Computed values

crystal & case & method & remark & σ_surf along the 5.04 Å cell vector (tension-positive convention) [N/m] & diagonal component of the surface stress tensor perpendicular to the 5.04 Å lattice vector (tension taken as positive) [N/m] & absolute value of the shear surface stress τxy with x parallel to the 5.04 Å lattice vector [N/m] \\
\hline
freestanding (010)-oriented HfO2 thin film 4 cation layers thick, cut from the ferroelectric orthorhombic Pca2_1 phase & polar axis: c, surface substitution: one O by 2 F, substitutions per face: 2, cell area: 26 Å² & r2SCAN+rVV10 & not checked against measurements; it may have no barrier to the lower form; only metastable & 0.25 & 1.53 & 0.00 \\